With PBEsol on r2SCAN+rVV10 geometries, we obtain for a free-standing (110) film of 8 cation layers cut from anatase (I41/amd) TiO2 (bare) (remark: not checked against measurements; these methods wrongly put other TiO2 phases below rutile) an energy relative to the bulk rutile (P42/mnm) phase of 403.3 meV per cation and an energy of the crystal that it was cut from relative to the bulk rutile (P42/mnm) phase of -63.4 meV per cation.